DFT (r2SCAN) predicts that Co4Ge2HfSc2Si2 (Immm) has a mean energy of a set of vacancies of 2.13 eV.
hybrid DFT (HSE06) predicts that GaZr2TaO8 (gallium zirconium tantalum oxide) (I-4) has a calculated band gap of 5.0 eV.
DFT (r2SCAN) gives Sc4Fe3Co5 intermetallic (P-6m2) a root-mean-square Fermi velocity of 2.53 10⁵ m/s, a plasma frequency along a of 2.90 eV, a plasma frequency along b of 2.90 eV and a plasma frequency along c of 3.02 eV.
DFT (r2SCAN) predicts that D024 Pd3Ti has a shear modulus of 89 GPa and a Young's modulus of 232 GPa.
DFT (r2SCAN) predicts that TlY3F10 (thallium yttrium fluoride) (Fm-3m) has a magnetic moment of 0.0 μB per atom.
DFT (r2SCAN) gives ZrGa3 intermetallic (I4/mmm) a bulk modulus of 109 GPa.
DFT (r2SCAN) gives Fe2Co4ZnAl (P4/mmm) a bulk modulus of 182 GPa.
DFT (r2SCAN) gives the (221) surface of Hf2TaSi2 (P4/mbm) a work function of 4.1 eV.
DFT (r2SCAN) gives Sr2CoRuO6 (strontium cobalt ruthenium oxide) (P4/mbm) a volume of 12 Å³ per atom.
DFT (r2SCAN) predicts that Ba4HO (Imma) has a magnetic moment of 0.5 μB per atom.
r2SCAN+rVV10 gives a (021)-oriented beta-tetraphosphorus trisulfide diiodide surface a surface energy of 0.2 J/m².
r2SCANh gives ordered OsTe1.5Se0.5 (P21) a calculated least direct gap of 0.70 eV, a density of 11.11 g/cm³ and an energy above competing phases of 43 meV/atom.
DFT (r2SCAN) predicts that AsBr2La8S8SbSc8Se12 (P1) has a formation energy of -2.2 eV per atom.
hybrid DFT (HSE06) predicts that TeO2 (tellurium dioxide) (P2/c) has a calculated band gap of 3.8 eV. Experiment gives TeO2 (α, P41212) an optical gap of 3.75 eV.
hybrid DFT (HSE06) gives Al2CdP4Si (Pc) a calculated least direct gap of 2.22 eV and a calculated band gap with spin-orbit coupling of 2.15 eV.
r2SCAN+U gives Cu6MnO32PbW8 (P1) a shear modulus of 49 GPa and a Young's modulus of 129 GPa.
r2SCAN+rVV10 predicts that Zn15SnTe16 (I-43m) has a formation energy of -0.5 eV per atom.
DFT (r2SCAN) predicts that a (0001)-oriented C3MgO6Ti6 surface (P-31m) has a surface energy of 0.9 J/m².
DFT (r2SCAN) predicts that NaSnSb2 (sodium tin antimonide) (I-42d) has a density of 5.13 g/cm³, an energy above competing phases of 192 meV/atom, a cohesive energy of 2.41 eV/atom and a states at Fermi level of 0.53 per eV per atom.
DFT (r2SCAN) predicts that the (2-12) surface of TaNb11Si11B (P1) has a surface energy of 1.5 J/m².
DFT (r2SCAN) gives Mn2CoGa intermetallic (P4/nmm) (elements: metals) an energy of the cheapest swap of two unlike atoms of 0.62 eV.
DFT (r2SCAN) predicts that half-Heusler AsIrZr has a calculated least direct gap of 0.66 eV.
r2SCAN+rVV10 gives TlBO2 (P41) a formation energy of -2.0 eV per atom.
DFT (r2SCAN) predicts that CaTi4Sn3O12 (calcium titanium tin oxide) (Pmmn) has a mean surface energy of the equilibrium shape of 0.72 J/m², a share of the equilibrium shape on its main form of face of 37 %, a flatness of the equilibrium shape of 1.12, an elongation of the equilibrium shape of 1.19, a sphericity of the equilibrium shape of 0.87 and a formation energy of a 5 nm particle of -2.621 eV per atom.
PBEsol against the same mixture relaxed again gives SrBeSi (P63/mmc) (compare: mixture) an energy in PBEsol above the mixture of its competing phases of 64 meV per atom.
DFT (r2SCAN) predicts that Al8CO4N4 (P63mc) has a magnetic moment of 0.0 μB per atom.
DFT (PBEsol) gives LaSc18Hf5N24 (I4/mmm) a formation energy of -2.0 eV per atom.
r2SCAN+rVV10 predicts that F5RbSi (P-3m1) has a magnetic moment of 0.0 μB per atom.
DFT (r2SCAN) gives Ir2KO12Sr3Ta2 (P42/n) a volume of 13 Å³ per atom.
NEVPT2 predicts that MgTa2O6 (P321) has an energy of Ni²⁺'s ³T2 band of 0.75 eV, an energy of Ni²⁺'s ³T1(F) band of 1.29 eV and an energy of Ni²⁺'s ³T1(P) band of 2.99 eV.
DFT (r2SCAN) gives Co16Ge12Nb15Si4Ti (Pm) a largest atomic moment of 0.42 μB, a magnetisation of 0.00 T and a size of the spin polarisation at Fermi level of 0.00 %.
DFT (r2SCAN) predicts that NaCaCuSi (sodium calcium copper silicide) (Pmn21) has an electronic permittivity by r2SCAN of 21.88.